DFT results

Ta3B2 (P4/mbm), (201) surface | RPBE | *NH adsorption energy ΔE from RPBE: -1.33 eV | *NH2 adsorption energy ΔE from RPBE: -1.27 eV | difference in adsorption energies ΔΔE_ads(NH − NH2) at the RPBE level: -0.06 eV